Formula  Space group  Method  Result  observed
Al2Mg2Te2S3  Imm2, #44  DFT-HSE06  theoretical minimum direct energy gap 2.84 eV  -
AsSeS  Fdd2  DFT-HSE06  theoretical minimum direct energy gap 2.00 eV  -
LiLu2CuTe4  P3m1  DFT-HSE06  theoretical minimum direct energy gap 2.39 eV  -
LaZn3N3  P63/mmc  DFT-HSE06  theoretical minimum direct energy gap 1.90 eV; density 6.69 g/cc; E_compound − E_competing phases 40 meV per atom  -
LiBF4  I41/amd  DFT-r2SCAN  theoretical minimum direct energy gap 10.11 eV  -
delta-aluminum oxyhydroxide  Pmn21, #31  DFT-HSE06  theoretical minimum direct energy gap 7.95 eV  -
cesium silver iron chloride double perovskite  -  DFT-HSE06  theoretical minimum direct energy gap 2.38 eV; density 3.82 g/cc  -
YBi2O4Cl  P4/mmm  HSE06+D3  theoretical minimum direct energy gap 2.75 eV; density 7.91 g/cc; E_compound − E_competing phases -93 meV per atom  -
Cu2SrO2  I41/amd, #141  DFT-HSE06  theoretical minimum direct energy gap 3.12 eV  band gap = 3.2 eV (p-type)
cesium hexafluorotantalate  P3m1, #156  PBE0  theoretical minimum direct energy gap 9.58 eV; density 3.72 g/cc; E_compound − E_competing phases 11 meV per atom  -
AgLuOSe  Pmn21, #31  DFT-HSE06  theoretical minimum direct energy gap 2.06 eV  -
OH2BrCl3  Cm, #8  DFT-HSE06  theoretical minimum direct energy gap 3.47 eV  -
Zn3Cs2Se4  Ibam, #72  DFT-HSE06  theoretical minimum direct energy gap 3.22 eV; density 4.87 g/cc; E_compound − E_competing phases -30 meV per atom  -
K3Be2ZnAs3  P-62m  DFT-HSE06  theoretical minimum direct energy gap 1.81 eV  -
InAg3Cs2Se4  P42/nnm, #134  DFT-HSE06  theoretical minimum direct energy gap 1.71 eV  -
Cs7SbTe  F-43m  DFT-HSE06  theoretical minimum direct energy gap 0.28 eV  -